Calculated properties

* copper (Cu) (Fm3̄m), C_i-O_i defect pair, 108-site supercell, 4.34 Å apart, sharing no host neighbours, C beside 6 Cu, O beside 6 Cu: DFT (r2SCAN) relaxation volume difference ΔΩ_rel (pair minus sum of isolated defects) -0.2 Å³, maximum displacement d_max of the host atoms 0.19 Å, Bader charge on C -0.93 e, minimum C-Cu distance 1.90 Å, Bader charge on O -1.14 e, minimum O-Cu distance 1.96 Å
* ruthenium (Ru) (P6₃/mmc), interstitial C paired with Al substituting for Ru, 96-site supercell, 3.33 Å apart, sharing 3 host neighbours, C beside 6 Ru: DFT (r2SCAN) relaxation volume difference ΔΩ_rel (pair minus sum of isolated defects) -0.2 Å³, maximum displacement d_max of the host atoms 0.11 Å, Bader charge on Al 2.01 e, minimum Al-Ru distance 2.64 Å, off-center displacement of Al 0.04 Å, Bader charge on C -0.84 e
* aluminum (Al) (Fm3̄m), interstitial H paired with Si substituting for Al, 108-site supercell, 2.25 Å apart, sharing 4 host neighbours, H beside 5 Al: DFT (r2SCAN) relaxation volume difference ΔΩ_rel (pair minus sum of isolated defects) -1.3 Å³, maximum displacement d_max of the host atoms 0.05 Å, Bader charge on Si -1.61 e, minimum Si-Al distance 2.74 Å, off-center displacement of Si 0.11 Å, Bader charge on H -1.35 e